Simulation summary

CdZnO<sub>2</sub> in Cm, #8, neutral oxygen vacancy (site 4 of 6), 36 atoms per supercell, pure elements as reference
functional: SevenNet-0 (machine-learned potential)
defect formation energy: 3.15 eV

Li<sub>4</sub>Zn<sub>4</sub>As<sub>3</sub>P in P-43m, #215
functional: RPBE
m<sub>e</sub>*: 0.06 m_0

Ge3N4, (0001) film, about 8 Å thick, with Sb for the outermost N
functional: r²SCAN
ionization potential: 5.35 eV

Sn<sub>2</sub>Ge<sub>2</sub>SeTe<sub>3</sub> in Cm, #8, (010) face, 6.5 Å slab
functional: RPBE
conduction band minimum below the vacuum level: 3.81 eV

Mg<sub>2</sub>SO in I-42d, #122
functional: LDA
theoretical density: 2.401 g cm⁻³
mean NN distance: 2.085 Å
a-axis length: 8.679 Å
length of lattice vector c: 7.102 Å
avg. distance from O to its 4 NNs: 2.030 Å
avg. distance from S to its 4 NNs: 2.358 Å

1T-SnSe2 in P-3m1
functional: LDA
remark: doubtful: it includes the strain energy of another functional's geometry
formation energy per atom: -0.33 eV atom⁻¹
experiment: formation enthalpy = -0.41919 eV/atom

WMoSi<sub>4</sub> in C2/m, #12
functional: PBE
shortest interatomic distance: 2.603 Å

GeSiO<sub>4</sub> in P2/c, #13, (001) face, 4.7 Å slab
functional: PBE
remark: doubtful
surface energy σ: 0.56 J/m2

WC-type NbN in P-6m2, C substituting for N, under -0.5% of biaxial strain in the (0001) plane, 1 in 27
functional: PBE
energy of substitution: 1.52 eV

SnGeBi<sub>4</sub>Te<sub>8</sub> in Cm, #8
functional: SevenNet-l3i5+D3(BJ) (machine-learned potential)
G<sub>H</sub>: 16.41 GPa
aggregate Young's modulus Y (VRH): 43.87 GPa

RuNbO<sub>4</sub> in Cmmm, #65, (100) face, 13.0 Å slab
functional: PBE
remark: doubtful: it includes the strain energy of another functional's geometry
surface energy σ: 0.89 J/m2

CuAl<sub>6</sub> in C2/m, #12
functional: PBEsol
a-axis length: 11.99 Å
unit cell dimension b: 2.779 Å
length of lattice vector c: 6.928 Å
theoretical density: 3.463 g cm⁻³
mean NN distance: 2.710 Å
∠(a, c) of the conventional cell: 110.6 degrees

HfZrO<sub>3</sub>Te in Pmm2, #25, 2D slab, 2 layers thick
functional: LDA
remark: doubtful
ionization potential: 5.14 eV

In<sub>2</sub>CS in R3m, #160
functional: MACE-MPA-0 (machine-learned potential)
G<sub>H</sub>: 15.45 GPa
aggregate Young's modulus Y (VRH): 38.59 GPa
second-order elastic constant C<sub>11</sub>: 88.24 GPa
second-order elastic constant C<sub>12</sub>: 32.08 GPa
second-order elastic constant C<sub>13</sub>: 2.96 GPa
second-order elastic constant C<sub>33</sub>: 27.35 GPa

Si<sub>3</sub>Ge<sub>2</sub>Sn in P3m1, #156, (11-20) face, 8.1-Å-thick slab passivated with hydrogen
functional: PBE
remark: doubtful: it includes the strain energy of another functional's geometry
γ (relative to bulk and molecular H<sub>2</sub>): 0.180 J/m2

InBi in P4/nmm, (100) surface, 12.2 Å film
functional: PBEsol
remark: doubtful
DOS within ~0.2 eV of E<sub>F</sub>: 0.537 states/eV per atom